Computed values

[r2SCAN+rVV10] Ba2As (barium arsenide) (I4/mmm, no. 139), (103) facet: work function = 2.16 eV
[r2SCAN] TiAu4 intermetallic (I4/m, no. 87), (231) facet: work function = 4.88 eV
[r2SCAN] Ti2P (Pnnm), (210) surface: work function = 4.07 eV
[r2SCAN] V3Mn2C4 (P-3m1), (01-14) surface: work function = 4.24 eV
[r2SCAN] Fe4CoB3 (iron cobalt boride) (Cmcm, no. 63), (151) facet: work function = 4.75 eV
[r2SCAN] Ni3Ge2 (R-3m), (02-21) surface, no spin: work function = 4.78 eV
[r2SCAN] Mn2FeCuN (manganese iron copper nitride) (P4/mmm, no. 123), (111) facet: work function = 4.97 eV
[r2SCAN] Mn2Fe5 intermetallic (P-1, no. 2), (10-3) facet: work function = 4.42 eV